According to r2SCAN+rVV10, a-As–Te–Se (37 at.% As, 17 at.% Te and 46 at.% Se) (remark: a learned potential made the glass; this method failed its lab check; its conductivities tend to be low) has a κ$_{AF}$(600 K) of 0.144 W/(m·K).

At the r2SCAN+rVV10 level, a-SiPZrO$_{x}$ (Si:P:Zr = 71:15:14) (remark: a learned potential made the glass; this method failed its lab check; its conductivities tend to be low) shows a κ$_{AF}$(100 K) of 0.424 W/(m·K), a κ$_{AF}$(150 K) of 0.572 W/(m·K), a κ$_{AF}$(200 K) of 0.672 W/(m·K), a κ$_{AF}$(250 K) of 0.745 W/(m·K), a κ$_{AF}$(400 K) of 0.879 W/(m·K) and a κ$_{AF}$(500 K) of 0.930 W/(m·K).